Calculated properties

monoclinic Ge$_2$MgO$_6$Ru (space group C2/m, No. 12), fixed MgRuPb$_2$O$_6$ cell
functional: HSE03
net spin moment: 0.2 μ_B/atom

trigonal Ga$_3$InPSb$_3$ (space group P3m1, No. 156), under uniaxial strain of -3% in the [1-100] direction, other dimensions fixed
functional: mBEEF
electronic density of states near the Fermi level (within about 0.2 eV): 0.066 states/eV per atom

rhombohedral CoO$_{12}$Y$_6$ (space group R-3, No. 148)
functional: HSE06
remark: doubtful: the run may have ended in a false, metastable or unconverged electronic or spin state
maximum local spin moment: 2.089 μ_B

cubic Cl$_6$Cs$_2$NaRh (space group Fm-3m, No. 225)
functional: PET-OMat-S (machine-learned potential)
bulk modulus K: 21 GPa